r2SCAN+rVV10 run on Cl-terminated Ge(111) (one Cl per top Ge) with 21.7 O per nm² adsorbed, 1.25 nm² cell (remark: a rebuilt layer, which a real surface needn't reach) finished: average net charge from Bader analysis per added O atom coordinated by 2 Ge and located over 0.6 Å lower than at least one of them = -1.27 e, ⟨d(O–Ge)⟩ for added O with 2-fold Ge coordination and at least one bonded Ge more than 0.6 Å above it = 1.752 Å